Computed values

At the r²SCAN level, monoclinic Mg$_3$O$_8$Ta$_2$ (space group No. 15) shows a high-frequency relative permittivity of 3.46, an ionic part of the relative permittivity of 7.75, an optical index n of 1.86, a Δn of 0.094, an optical reflectivity at photon energies below E$_g$ of 0.091 and an α$_{el}$ of 17.2 Å³ per formula unit.

At the HSE level, Ba3Cu3Sc4O12 (space group I4/mcm) shows a high-frequency relative permittivity of 4.22, an optical index n of 2.06, a Δn of 0.020, an optical reflectivity at photon energies below E$_g$ of 0.119 and an α$_{el}$ of 36.8 Å³ per formula unit.

At the r²SCAN level, monoclinic INaO$_6$Pb$_2$ (space group No. 14) shows a high-frequency relative permittivity of 4.49, an ionic part of the relative permittivity of 33.1, an optical index n of 2.12, a Δn of 0.086, an optical reflectivity at photon energies below E$_g$ of 0.129 and an α$_{el}$ of 18.1 Å³ per formula unit.

At the r²SCAN level, Al3O3N (space group R-3m) shows a high-frequency relative permittivity of 3.38, an ionic part of the relative permittivity of 6.60, an optical index n of 1.84, a Δn of 0.016, an optical reflectivity at photon energies below E$_g$ of 0.087 and an α$_{el}$ of 6.71 Å³ per formula unit.

At the HSE level, barentsite (Na$_7$Al(CO$_3$)$_2$(HCO$_3$)$_2$F$_4$) shows a high-frequency relative permittivity of 2.12, an optical index n of 1.46, a Δn of 0.138, an optical reflectivity at photon energies below E$_g$ of 0.035 and an α$_{el}$ of 21.0 Å³ per formula unit. When it is measured, the refractive index is 1.358 (barentsite, at 589 nm, least principal value).

At the r2SCAN and r2SCAN+rVV10 level, orthorhombic LaTe$_3$Y (space group No. 63) shows a high-frequency relative permittivity of 9.39, an ionic part of the relative permittivity of 9.47, an optical index n of 3.07, a Δn of 0.092, an optical reflectivity at photon energies below E$_g$ of 0.258 and an α$_{el}$ of 29.6 Å³ per formula unit.

At the r2SCAN and r2SCAN+rVV10 level, orthorhombic BaS$_2$ (space group No. 71) shows a high-frequency relative permittivity of 4.40, an ionic part of the relative permittivity of 5.13, an optical index n of 2.10, a Δn of 0.283, an optical reflectivity at photon energies below E$_g$ of 0.126 and an α$_{el}$ of 11.4 Å³ per formula unit.

At the HSE level, monoclinic HfO$_5$Y$_2$ (space group No. 15) shows a high-frequency relative permittivity of 3.72, an optical index n of 1.93, a Δn of 0.070, an optical reflectivity at photon energies below E$_g$ of 0.100 and an α$_{el}$ of 12.8 Å³ per formula unit.